Calculated properties

r2SCAN ΔSCF on r2SCAN+rVV10 geometries run on bare Ge(100) p(2×2) surface with tilted dimers, C atom (bonded to 2 H, C and Al; one of 3 alike) of intact adsorbed AlEt3, surface coverage 0.78 nm⁻² (remark: not checked against measurements; at best metastable, as a reacted form is lower) finished: C 1s binding energy shift relative to C bonded to 2 H, C and Al in gas-phase triethylaluminum = -1.67 eV, initial-state core-level binding-energy shift of C 1s relative to C bonded to 2 H, C and Al in TEAl gas = 0.05 eV, ΔBE_FS of C 1s relative to C bonded to 2 H, C and Al in gaseous TEAl = -1.72 eV